Calculated properties

* Ba2Pt3AgBi4 in P-4m2: r2SCAN+rVV10 average QTAIM charge of Ba 1.31 e, average QTAIM charge of Pt -1.04 e, average QTAIM charge of Ag -0.20 e, average QTAIM charge of Bi 0.17 e
* InSn4Te5 in R-3m: r2SCAN+rVV10 average QTAIM charge of In 0.65 e, average QTAIM charge of Sn 0.68 e, average QTAIM charge of Te -0.67 e
* K2Cd3Br8 in C2/m: r2SCAN+rVV10 average QTAIM charge of K 0.85 e, average QTAIM charge of Cd 1.10 e, average QTAIM charge of Br -0.62 e
* AgPbAsTe3 in P21/m: r2SCAN+rVV10 average QTAIM charge of Ag 0.09 e, average QTAIM charge of Pb 0.74 e, average QTAIM charge of As 0.21 e, average QTAIM charge of Te -0.35 e
* Y2Pd2In in Cmmm: r²SCAN average QTAIM charge of Y 1.67 e, average QTAIM charge of Pd -1.28 e, average QTAIM charge of In -0.79 e
* Zn3P2S8 in P-4n2: r²SCAN average QTAIM charge of Zn 0.97 e, average QTAIM charge of P 1.57 e, average QTAIM charge of S -0.76 e
* NbFe4P2 in P42/mnm: r²SCAN average QTAIM charge of Nb 1.36 e, average QTAIM charge of Fe 0.22 e, average QTAIM charge of P -1.12 e
* PbV2(P2O7)2 in P-1: r2SCAN+U average QTAIM charge of Pb 1.57 e, average QTAIM charge of V 2.08 e, average QTAIM charge of P 3.89 e, average QTAIM charge of O -1.52 e